Simulation summary

Calculations on B2CSe (space group I-42d) with DD-r2SCANH yield a theoretical band gap of 1.72 eV. With GGA-PBEsol, we obtain for SnSi3 (space group R3m) (+1.6% biaxial strain in the (0001) plane) a volume of 23.9 Å³ per atom. Calculations on ScAgS2 (space group P-3m1) with WC yield a hole mass (harmonic mean over directions) of 0.351 m_e. Calculations on RhCu2Zn4 (space group I4/mmm) with HSE06 hybrid DFT yield a theoretical band gap of 0.00 eV.